DFT results

Experimentally, unstrained Nb2O5 (phase not stated) has an electron mass of 3 m_e (density-of-states).
Task: estimate the r²SCAN+rVV10 result for N-niobium pentoxide (-3.6% biaxial strain parallel to (001), zero out-of-plane strain).
Answer: electron effective mass 0.83 m_0